Relaxed structures from a DFT study of the step MoOCl4 → MoOCl3* + Cl* on bare Cu(111)

They can include metastable forms, forms that only their symmetry keeps from distorting, and reference structures, such as a clean host or a free molecule. Many lattices were held, and may come from another functional. Learned potentials proposed many of the starting structures, and made any amorphous part.

A slab (4 Cl, 64 Cu, 1 Mo and 1 O atoms, net moment 0.9 μB), relaxed in r2SCAN+rVV10 with the first 32 atoms held:
70
Lattice="10.07 0 0 -5.035 8.7209 0 0 0 19" pbc="T T F"
Cu 0 1.454 4.75
Cu 2.518 1.454 4.75
Cu 5.035 1.454 4.75
Cu 7.553 1.454 4.75
Cu -1.259 3.634 4.75
Cu 1.259 3.634 4.75
Cu 3.776 3.634 4.75
Cu 6.294 3.634 4.75
Cu -2.517 5.814 4.75
Cu 0 5.814 4.75
Cu 2.517 5.814 4.75
Cu 5.035 5.814 4.75
Cu -3.776 7.994 4.75
Cu -1.259 7.994 4.75
Cu 1.259 7.994 4.75
Cu 3.776 7.994 4.75
Cu 1.259 0.727 6.805
Cu 3.776 0.727 6.805
Cu 6.294 0.727 6.805
Cu 8.811 0.727 6.805
Cu 0 2.907 6.805
Cu 2.517 2.907 6.805
Cu 5.035 2.907 6.805
Cu 7.552 2.907 6.805
Cu -1.259 5.087 6.805
Cu 1.259 5.087 6.805
Cu 3.776 5.087 6.805
Cu 6.294 5.087 6.805
Cu -2.518 7.267 6.805
Cu 0 7.267 6.805
Cu 2.518 7.267 6.805
Cu 5.035 7.267 6.805
Cu 5.007 0.012 8.83
Cu 1.237 2.198 8.829
Cu 3.751 2.213 8.848
Cu 8.78 2.192 8.85
Cu 5.02 4.342 8.843
Cu 1.245 6.545 8.844
Cu -1.287 6.552 8.838
Cu 6.274 6.567 8.816
Cu 2.478 0.01 8.857
Cu 7.536 0.019 8.882
Cu 10.046 0.001 8.851
Cu 6.272 2.199 8.86
Cu -0.039 4.37 8.859
Cu 2.514 4.387 8.881
Cu 7.522 4.369 8.86
Cu 3.738 6.559 8.852
Cu 4.978 1.438 10.836
Cu 0.001 1.487 10.823
Cu 2.48 1.469 10.842
Cu 1.224 3.648 10.841
Cu -0.055 5.844 10.845
Cu 5.047 5.808 10.76
Cu 7.503 1.431 10.895
Cu -1.249 3.679 10.918
Cu 6.259 3.668 10.93
Cu -2.546 5.863 10.863
Cu -3.791 8.018 10.929
Cu -1.299 8.012 10.869
Cu 1.188 8.015 10.853
Cu 3.748 8.007 10.902
Cu 3.745 3.639 10.959
Cu 2.445 5.852 10.951
Cl 7.632 2.832 12.736
Cl 4.814 8.217 13.046
Mo 4.589 5.734 13.17
Cl 3.953 3.401 13.27
Cl 2.215 6.19 13.356
O 5.977 5.585 14.08

A slab (4 Cl, 64 Cu, 1 Mo and 1 O atoms, net moment 0.9 μB), relaxed in rev-vdW-DF2 with the first 32 atoms held:
70
Lattice="10.07 0 0 -5.035 8.7209 0 0 0 19" pbc="T T F"
Cu 0 1.454 4.75
Cu 2.518 1.454 4.75
Cu 5.035 1.454 4.75
Cu 7.553 1.454 4.75
Cu -1.259 3.634 4.75
Cu 1.259 3.634 4.75
Cu 3.776 3.634 4.75
Cu 6.294 3.634 4.75
Cu -2.517 5.814 4.75
Cu 0 5.814 4.75
Cu 2.517 5.814 4.75
Cu 5.035 5.814 4.75
Cu -3.776 7.994 4.75
Cu -1.259 7.994 4.75
Cu 1.259 7.994 4.75
Cu 3.776 7.994 4.75
Cu 1.259 0.727 6.805
Cu 3.776 0.727 6.805
Cu 6.294 0.727 6.805
Cu 8.811 0.727 6.805
Cu 0 2.907 6.805
Cu 2.517 2.907 6.805
Cu 5.035 2.907 6.805
Cu 7.552 2.907 6.805
Cu -1.259 5.087 6.805
Cu 1.259 5.087 6.805
Cu 3.776 5.087 6.805
Cu 6.294 5.087 6.805
Cu -2.518 7.267 6.805
Cu 0 7.267 6.805
Cu 2.518 7.267 6.805
Cu 5.035 7.267 6.805
Cu 6.274 6.569 8.848
Cu 2.475 0.01 8.898
Cu 5.003 0.01 8.868
Cu 7.531 0.019 8.925
Cu 10.043 0 8.89
Cu 1.236 2.199 8.867
Cu 3.747 2.21 8.89
Cu 6.268 2.196 8.9
Cu 8.776 2.191 8.885
Cu 5.015 4.339 8.874
Cu -0.044 4.366 8.9
Cu 2.512 4.385 8.926
Cu 7.517 4.367 8.9
Cu 1.238 6.542 8.882
Cu -1.29 6.551 8.876
Cu 3.733 6.562 8.88
Cu 5.038 5.805 10.801
Cu 4.977 1.44 10.915
Cu -0.003 1.481 10.894
Cu 2.479 1.468 10.925
Cu 1.223 3.65 10.922
Cu -0.057 5.84 10.927
Cu -2.551 5.857 10.94
Cu 1.188 8.012 10.933
Cu 7.503 1.43 10.973
Cu -1.256 3.673 10.999
Cu 6.253 3.668 11.017
Cu 2.444 5.852 11.028
Cu -3.8 8.011 11.025
Cu -1.303 8.009 10.953
Cu 3.749 8.001 10.985
Cu 3.747 3.644 11.063
Cl 7.645 2.809 12.842
Mo 4.581 5.685 13.194
Cl 4.822 8.178 13.163
Cl 3.87 3.375 13.392
Cl 2.23 6.195 13.466
O 6.007 5.504 14.061

A slab (4 Cl, 64 Cu, 1 Mo and 1 O atoms, net moment 0.9 μB), relaxed in PBEsol with the first 32 atoms held:
70
Lattice="10.07 0 0 -5.035 8.7209 0 0 0 19" pbc="T T F"
Cu 0 1.454 4.75
Cu 2.518 1.454 4.75
Cu 5.035 1.454 4.75
Cu 7.553 1.454 4.75
Cu -1.259 3.634 4.75
Cu 1.259 3.634 4.75
Cu 3.776 3.634 4.75
Cu 6.294 3.634 4.75
Cu -2.517 5.814 4.75
Cu 0 5.814 4.75
Cu 2.517 5.814 4.75
Cu 5.035 5.814 4.75
Cu -3.776 7.994 4.75
Cu -1.259 7.994 4.75
Cu 1.259 7.994 4.75
Cu 3.776 7.994 4.75
Cu 1.259 0.727 6.805
Cu 3.776 0.727 6.805
Cu 6.294 0.727 6.805
Cu 8.811 0.727 6.805
Cu 0 2.907 6.805
Cu 2.517 2.907 6.805
Cu 5.035 2.907 6.805
Cu 7.552 2.907 6.805
Cu -1.259 5.087 6.805
Cu 1.259 5.087 6.805
Cu 3.776 5.087 6.805
Cu 6.294 5.087 6.805
Cu -2.518 7.267 6.805
Cu 0 7.267 6.805
Cu 2.518 7.267 6.805
Cu 5.035 7.267 6.805
Cu 5.003 0.012 8.834
Cu 1.236 2.2 8.836
Cu 5.016 4.331 8.839
Cu 1.238 6.541 8.847
Cu -3.792 6.575 8.813
Cu -1.289 6.551 8.84
Cu 3.73 6.564 8.846
Cu 2.471 0.011 8.866
Cu 7.533 0.017 8.892
Cu 10.043 0 8.858
Cu 3.746 2.211 8.858
Cu 6.268 2.196 8.868
Cu 8.776 2.19 8.852
Cu -0.045 4.365 8.865
Cu 2.514 4.388 8.894
Cu 7.516 4.367 8.865
Cu 5.044 5.798 10.722
Cu 4.973 1.438 10.848
Cu -0.005 1.48 10.83
Cu 7.5 1.427 10.907
Cu 2.477 1.468 10.858
Cu 1.219 3.649 10.852
Cu -1.257 3.673 10.927
Cu -0.061 5.84 10.855
Cu -2.55 5.859 10.866
Cu -1.305 8.009 10.873
Cu 1.181 8.013 10.863
Cu 3.748 7.999 10.926
Cu 3.746 3.643 11.004
Cu 6.247 3.671 10.958
Cu 2.436 5.856 10.961
Cu -3.804 8.009 10.967
Cl 7.62 2.828 12.72
Cl 4.859 8.131 13.037
Mo 4.567 5.658 13.077
Cl 3.809 3.392 13.293
Cl 2.245 6.221 13.324
O 5.964 5.467 13.973
